{"formula": "Ni₃Pt", "sg": "P6₃/mmc", "xc": "HSE06", "density of states within about 0.4 eV of the Fermi level [states/eV per atom]": 0.432, "spin polarisation near the Fermi level [%]": -55.26, "largest spin moment on one atom [μB]": 1.127}